Calculated properties

formula	system	method	remark	net Bader charge of the reacting O atom at the TS [e]	net Bader charge of the reacting Si atom at the TS [e]	net Bader charge of the reacting Hf atom at the TS [e]	net Bader charge of the reacting N atom at the TS [e]
amorphous HfO2 with 6.7 OH per nm²	reaction O-[C5H13O2Si]* + Hf(NEtMe)4 → O-Hf(NEtMe)3* + [C5H13O2Si]NEtMe* (Hf(NEtMe)4 = tetrakis(ethylmethylamido)hafnium) at a full inhibitor layer of trimethoxy(propyl)silane (bound by Si(nPr)(OMe)3 + H* → SiC5H13O2* + CH4O; 2.5 per nm²), less one molecule per cell,, 1.19 nm² cell	r²SCAN+rVV10	an unconfirmed saddle; one patch of a glass that a learned potential made	-1.35	3.12	2.48	-1.52